Calculated properties

Experimentally, unstrained Ga2O3 (β, C2/m) has a thermal conductivity of 0.2 W/(cm K). We ran DFT (r2SCAN) on beta-Ga$_{2}$O$_{3}$ (under uniaxial strain of -0.8% in the [100] direction) and found that its directionally averaged lattice thermal conductivity κ$_{L}$ at 300 K is 17.91 W m-1 K-1 and its mean phonon thermal conductivity κ$_{ph}$ at 300 K, excluding phonon-isotope scattering is 18.10 W m-1 K-1.

In experiments on Fe1 O3 Ti1 (R-3), the ordered moment is 4 μB (for Fe, approximate, neutron diffraction). We ran MS1 on Fe1 O3 Ti1 in R3c and found that its average DOS within approximately ±0.2 eV of the Fermi level is 0.497 states/eV per atom and its largest atomic spin magnetic moment is 3.600 μ_B.

We ran TM on Ag2 Sc1 Zn3 in P6/mmm (keeping the ScPd$_{2}$Zn$_{3}$ lattice) and found that its theoretical band-gap energy is 0.0 eV.

We ran DFT-PBEsol on Ag2CO3 in P21/m and found that its bulk modulus B$_{0}$ is 66 GPa.